Simulation summary

Task: estimate the PBEsol result for the (1 1 0) Cu3 Zn1 surface (space group Pmmm, No. 47) (film thickness 6.3 Å) (remark: doubtful).
Answer: average DOS within approximately ±0.2 eV of the Fermi level 0.296 states/eV per atom